Simulation summary

| crystal | space group | case | theory | remark | surface energy [J/m2] | expt. |
|---|---|---|---|---|---|---|
| CuAl | P4/mmm | (110)-oriented surface, thickness t = 10.0 Å | SevenNet-l3i5 (machine-learned potential) | - | 1.20 | - |
| CuS2 (copper disulfide) | Pnnm | (100)-oriented surface, thickness t = 4.7 Å | SevenNet-0 (machine-learned potential) | - | 0.28 | - |
| Ag3Au | Pmmn | (001)-oriented surface, thickness t = 5.0 Å | EAM (force field) | - | 1.01 | - |
| hcp Al | P63/mmc | (10-10) surface, 9.8 Å film | MACE-MPA-0 (machine-learned potential) | - | 0.78 | Al (Fm-3m): mean surface energy = 1.08 J/m² (polycrystal) |
| ordered Cd0.5Hg0.5S0.5Se0.5 | R3m | (11-20)-oriented surface, thickness t = 4.3 Å | PET-OMat-S (machine-learned potential) | - | 0.17 | - |
| Na2Au | I4/mcm | (101) surface, 6.5 Å film | PBEsol | doubtful: it includes the strain energy of another functional's geometry | 0.40 | - |
| wurtzite aluminum phosphide | - | (10-10)-oriented surface, thickness t = 13.4 Å | PET-MAD-S 1.6+D3(BJ) (machine-learned potential) | - | 1.05 | - |
| SnZnAsSb | R3m | (11-20)-oriented surface, thickness t = 8.5 Å | r²SCAN+SOC | doubtful: it includes the strain energy of another functional's geometry | 0.53 | - |
| HfN (hafnium nitride) | P63/mmc | (10-10)-oriented surface, thickness t = 8.1 Å | PBEsol | - | 2.44 | - |
| monoclinic silver carbonate | - | (001)-oriented surface, thickness t = 4.9 Å | PBEsol | - | 0.40 | - |
| orthorhombic CuS | Cmcm | (001) surface, 13.7 Å film | PBE | - | 0.56 | - |
| GdO (gadolinium monoxide) | F-43m | (110)-oriented surface, thickness t = 5.7 Å | PBE | not the ground state | 0.51 | - |
| rock-salt sodium chloride | - | (110)-oriented surface, thickness t = 5.9 Å | LDA | doubtful: it includes the strain energy of another functional's geometry | 0.45 | NaCl (Fm-3m): surface energy = 0.3 J/m² (experimental) |
| ordered Ga0.2Al0.8P0.6As0.4 | Imm2 | (100)-oriented surface, thickness t = 5.9 Å | PBE | - | 0.83 | - |
| SrB6 (strontium hexaboride) | Pm-3m | (110)-oriented surface, thickness t = 5.9 Å | PET-OMat-S (machine-learned potential) | - | 2.58 | - |
| ordered In0.5Al0.5P | P3m1 | (11-20)-oriented surface, thickness t = 18.0 Å | PET-OMat-S (machine-learned potential) | - | 0.59 | - |
| GaAgNiMn | P4mm | (110)-oriented surface, thickness t = 8.1 Å | PBE | - | 1.16 | - |
| Fe4Co | I4/m | (110) surface, 13.5 Å film | MEAM (force field) | - | 2.45 | - |
| ordered NbAs0.5P0.5 | Imm2 | (010)-oriented surface, thickness t = 6.8 Å | PBEsol | - | 2.67 | - |
| orthorhombic TiNiSi | Pnma | (100) surface, 12.2 Å film | PET-OMat-S (machine-learned potential) | - | 2.51 | - |
| HfCaSi2 | Amm2 | (010)-oriented surface, thickness t = 10.0 Å | MACE-MPA-0 (machine-learned potential) | - | 1.37 | - |
| NaLiCl2 | P4/mmm | (110) surface, 5.4 Å film | PBEsol | - | 0.14 | - |
| YLu | R-3m | (10-10)-oriented surface, thickness t = 5.0 Å | MACE-MPA-0 (machine-learned potential) | - | 0.89 | - |
| Hf3C2N | Immm | (001)-oriented surface, thickness t = 19.4 Å | PET-OMAD-S (machine-learned potential) | - | 4.09 | - |
| MgNaAs | P4/nmm | (001)-oriented surface, thickness t = 7.2 Å | PBE | - | 0.26 | - |
| SnCrO4 | Cmmm | (100)-oriented surface, thickness t = 9.8 Å | PBEsol+U | doubtful: it includes the strain energy of another functional's geometry | 1.28 | - |
| Pd4S (tetrapalladium sulfide) | P-421c | (100)-oriented surface, thickness t = 5.2 Å | CHGNet 0.3.0 (machine-learned potential) | - | 0.54 | - |
| hexagonal close-packed iridium | - | (10-10)-oriented surface, thickness t = 7.1 Å | PBEsol | - | 2.66 | - |
| Sc4O3Se2S | C2 | (100)-oriented surface, thickness t = 8.8 Å | MACE-MPA-0 (machine-learned potential) | doubtful: the cells may differ in a second way, such as a distortion that only some of them made, so their differences needn't come from the stated change | 0.12 | - |
| CoPtOSe | R3m | (11-20)-oriented surface, thickness t = 4.6 Å | PBE | doubtful: it includes the strain energy of another functional's geometry | 0.66 | - |
| Al2InNP2 | P3m1 | (11-20)-oriented surface, thickness t = 3.7 Å | MACE-MPA-0+D3(BJ) (machine-learned potential) | - | 0.57 | - |
| T2-Al2MgC2 | - | (10-11)-oriented surface, thickness t = 7.9 Å | PET-MAD-S 1.6+D3(BJ) (machine-learned potential) | - | 1.83 | - |